{"formula": "calcium molybdate", "sg": "I41/a", "xc": "r2SCAN", "E_f [eV/atom]": -2.76, "observed": "formation enthalpy = -1546 kJ/mol (tetragonal, 298 K)"}
{"formula": "(11-20) ordered Ga0.4Al0.6As0.6Sb0.4 surface", "sg": "R3m", "case": "thickness t = 6.2 Å", "xc": "PBEsol", "electron affinity (EA) [eV]": 4.97}